First-principles data

Fe₃O₄ in I4₁/amd, double counting: fixed, kelvin: 600 | PBEsol+DMFT at 600 K with a fixed double counting | spectral weight on magnetic ions normalised to the total at the poorer edge of the DMFT energy gap, assigned 0 if there is no gap or a broad band sets it 0.0 %
Ti₄Mn₆NiSi in P-3m1, double counting: fixed, kelvin: 600 | PBEsol+DMFT at 600 K with a fixed double counting | spectral weight on magnetic ions normalised to the total at the poorer edge of the DMFT energy gap, assigned 0 if there is no gap or a broad band sets it 0.0 %
βII-Li₂MnSiO₄, double counting: following, kelvin: 600 | PBEsol+DMFT at 600 K | spectral weight on magnetic ions normalised to the total at the poorer edge of the DMFT energy gap, assigned 0 if there is no gap or a broad band sets it 0.0 % | site-averaged persistent magnetic moment μ_Mn in DMFT 4.8 μB
ThMn₂GeC in Cmcm, double counting: fixed, kelvin: 600 | PBEsol+DMFT at 600 K with a fixed double counting | spectral weight on magnetic ions normalised to the total at the poorer edge of the DMFT energy gap, assigned 0 if there is no gap or a broad band sets it 0.0 %
CoPt2Se4 in Fd-3m, j: 0.44, double counting: fixed, kelvin: 600 | PBEsol+DMFT at 600 K with J = 0.44 eV and a fixed double counting | spectral weight on magnetic ions normalised to the total at the poorer edge of the DMFT energy gap, assigned 0 if there is no gap or a broad band sets it 0.0 %
MnCu4Sn in F-43m | PBEsol+DMFT at 600 K with a fixed double counting | spectral weight on magnetic ions normalised to the total at the poorer edge of the DMFT energy gap, assigned 0 if there is no gap or a broad band sets it 0.0 % | site-averaged persistent magnetic moment μ_Mn in DMFT 3.8 μB
MnNi2 in Pnma, double counting: fixed, kelvin: 600 | PBEsol+DMFT at 600 K with a fixed double counting | spectral weight on magnetic ions normalised to the total at the poorer edge of the DMFT energy gap, assigned 0 if there is no gap or a broad band sets it 0.0 % | site-averaged persistent magnetic moment μ_Mn in DMFT 3.5 μB
BaMnON in P4/nmm, double counting: following, kelvin: 600 | PBEsol+DMFT at 600 K | spectral weight on magnetic ions normalised to the total at the poorer edge of the DMFT energy gap, assigned 0 if there is no gap or a broad band sets it 60 %